a free-standing (001) film of 6 cation layers cut from monoclinic (P21/c) Hf0.5Zr0.5O2, Hf and Zr in alternate planes, with 2 HCl taken up on each face per 27 Å² cell by r²SCAN+rVV10 (remark: not checked against measurements; sensitive to the arrangement of H) => relative change in interlayer spacing from the bulk value for cation layers 1 and 2 (layer 1 at the face with the higher vacuum level) 1.4 %, relative change in interlayer spacing from the bulk value for cation layers 2 and 3 (layer 1 at the face with the higher vacuum level) 1.0 %, relative change in interlayer spacing from the bulk value for cation layers 3 and 4 (layer 1 at the face with the higher vacuum level) 0.9 %, relative change in interlayer spacing from the bulk value for cation layers 4 and 5 (layer 1 at the face with the higher vacuum level) 1.0 %, relative change in interlayer spacing from the bulk value for cation layers 5 and 6 (layer 1 at the face with the higher vacuum level) 1.3 %
a free-standing (001) film of 6 cation layers cut from monoclinic (P21/c) ZrO2, with 1 × (O replaced by 2 F) on each face per 27 Å² cell by r²SCAN+rVV10 (remark: not checked against measurements) => Δd_1,2/d<sub>bulk</sub> (cation layers counted from the surface, average of both surfaces) -0.2 %, Δd_2,3/d<sub>bulk</sub> (cation layers counted from the surface, average of both surfaces) 0.4 %, Δd_3,4/d<sub>bulk</sub> (cation layers counted from the surface, average of both surfaces) 0.3 %
a free-standing (101) film of 6 cation layers cut from rutile (P42/mnm) TiO2, 2×1 cell, with 2 NH3 taken up on each face per 50 Å² cell by r²SCAN+rVV10 (remark: not checked against measurements) => Δd_1,2/d<sub>bulk</sub> (cation layers counted from the surface, average of both surfaces) -4.4 %, Δd_2,3/d<sub>bulk</sub> (cation layers counted from the surface, average of both surfaces) 2.9 %, Δd_3,4/d<sub>bulk</sub> (cation layers counted from the surface, average of both surfaces) -2.0 %
free-standing (110) slab of tetragonal (P42/nmc) HfO<sub>2</sub> with 6 cation layers, indexing cell 3.6 Å × 3.6 Å × 5.2 Å, HF uptake of 2 per 26 Å² per side by r²SCAN+rVV10 (remark: not checked against measurements; it may have no barrier to the lower form; only metastable) => Δd_1,2/d<sub>bulk</sub> (cation layers counted from the surface, average of both surfaces) 0.3 %, Δd_2,3/d<sub>bulk</sub> (cation layers counted from the surface, average of both surfaces) -0.2 %, Δd_3,4/d<sub>bulk</sub> (cation layers counted from the surface, average of both surfaces) 0.2 %
6-cation-layer rutile (P42/mnm) SnO<sub>2</sub>(100) slab in vacuum, 2×1 slab model with a 30 Å² cross section, 2 HF added to each of its two faces by r²SCAN+rVV10 (remark: not checked against measurements) => Δd_1,2/d<sub>bulk</sub> (cation layers counted from the surface, average of both surfaces) -0.4 %, Δd_2,3/d<sub>bulk</sub> (cation layers counted from the surface, average of both surfaces) -0.2 %, Δd_3,4/d<sub>bulk</sub> (cation layers counted from the surface, average of both surfaces) -0.1 %
freestanding MgO thin film with (110) surfaces and 10 cation layers derived from the Fm-3m rocksalt structure, clean film held at +2% biaxial lattice strain by r²SCAN+rVV10 (remark: this method missed its lab check) => Δd_1,2/d<sub>bulk</sub> (cation layers counted from the surface, average of both surfaces) -15.0 %, Δd_2,3/d<sub>bulk</sub> (cation layers counted from the surface, average of both surfaces) 7.7 %, Δd_3,4/d<sub>bulk</sub> (cation layers counted from the surface, average of both surfaces) -3.0 %, Δd_4,5/d<sub>bulk</sub> (cation layers counted from the surface, average of both surfaces) 1.4 %, Δd_5,6/d<sub>bulk</sub> (cation layers counted from the surface, average of both surfaces) -1.1 %
a free-standing (100) film of 6 cation layers cut from β (C2/m) Ga2O3, indexed on a 12.2 × 3.0 × 5.8 Å cell, 2×1 cell, with 4 HF taken up on each face per 35 Å² cell by r²SCAN+rVV10 (remark: not checked against measurements) => Δd_1,2/d<sub>bulk</sub> (cation layers counted from the surface, average of both surfaces) -0.1 %, Δd_2,3/d<sub>bulk</sub> (cation layers counted from the surface, average of both surfaces) 0.0 %, Δd_3,4/d<sub>bulk</sub> (cation layers counted from the surface, average of both surfaces) -0.1 %
(001)-cut slab of θ-Al<sub>2</sub>O<sub>3</sub> (C2/m) with 6 cationic layers and vacuum on both sides, indexed on a 11.8 × 2.9 × 5.6 Å cell, 2×1 cell, with 2 × (O replaced by 2 F) on each face per 34 Å² cell by r²SCAN+rVV10 (remark: not checked against measurements) => Δd_1,2/d<sub>bulk</sub> (cation layers counted from the surface, average of both surfaces) 0.4 %, Δd_2,3/d<sub>bulk</sub> (cation layers counted from the surface, average of both surfaces) 0.2 %, Δd_3,4/d<sub>bulk</sub> (cation layers counted from the surface, average of both surfaces) 0.0 %
free-standing (100) film of 8 cation layers cut from body-centred tetragonal (P42/mnm) ZnO, 5.5 x 5.5 x 3.3 Å reference cell for hkl, uncovered surfaces by r²SCAN+rVV10 (remark: this method missed its lab check) => Δd_1,2/d<sub>bulk</sub> (cation layers counted from the surface, average of both surfaces) -4.6 %, Δd_2,3/d<sub>bulk</sub> (cation layers counted from the surface, average of both surfaces) -0.9 %, Δd_3,4/d<sub>bulk</sub> (cation layers counted from the surface, average of both surfaces) -0.1 %, Δd_4,5/d<sub>bulk</sub> (cation layers counted from the surface, average of both surfaces) -0.1 %